Calculated properties

Within r2SCAN, FeRu3 (space group P63/mmc) (remark: the magnetic order is undecided) is found to have a largest atomic moment of 2.59 μB, a magnetisation of 0.22 T, a size of the spin polarisation at Fermi level of 16 % and a lead of parallel spins over the best other order of 2 meV per magnetic atom.
Within r2SCAN, MnZrN2 (space group P2/c) is found to have a largest atomic moment of 4.07 μB, a magnetisation of 0.00 T and a lead of parallel spins over the best other order of -76 meV per magnetic atom.
Within r2SCAN, LuCrB₄ (lutetium chromium boride) (space group Cmmm) is found to have a largest atomic moment of 1.55 μB, a magnetisation of 0.00 T, a size of the spin polarisation at Fermi level of 0.0 % and a lead of parallel spins over the best other order of -203 meV per magnetic atom.
ThCo3Ni2 (space group P6/mmm) was studied in r2SCAN, where its largest atomic moment equals 1.69 μB, its magnetisation equals 0.00 T, its size of the spin polarisation at Fermi level equals 0.0 % and its lead of parallel spins over the best other order equals -22 meV per magnetic atom.
SrScAs (space group I4/mmm) was studied in r²SCAN+rVV10, where its largest atomic moment equals 0.46 μB, its magnetisation equals 0.12 T, its size of the spin polarisation at Fermi level equals 56 % and its lead of parallel spins over the best other order equals 4.7 meV per magnetic atom.
LiGdS₂ (lithium gadolinium sulfide) (space group R-3m) was studied in r2SCAN, where its largest atomic moment equals 6.96 μB, its magnetisation equals 0.00 T and its lead of parallel spins over the best other order equals -2 meV per magnetic atom.
Pt₂O₃F₂ (space group C2/m) was studied in r2SCAN (remark: the magnetic order is undecided), where its largest atomic moment equals 0.27 μB, its magnetisation equals 0.05 T, its size of the spin polarisation at Fermi level equals 5 % and its lead of parallel spins over the best other order equals 2.9 meV per magnetic atom.
Within r2SCAN, YGa intermetallic (space group Cmcm) is found to have a largest atomic moment of 0.10 μB, a magnetisation of 0.06 T, a size of the spin polarisation at Fermi level of 42 % and a lead of parallel spins over the best other order of 11 meV per magnetic atom.